Calculated properties

DFT (PBEsol) predicts that 3C-SiC (under biaxial strain of -1% in the (001) plane) has an energy relative to the unstrained structure of 2.871 meV/atom and a mean in-plane stress (negative in compression) of -4.449 GPa.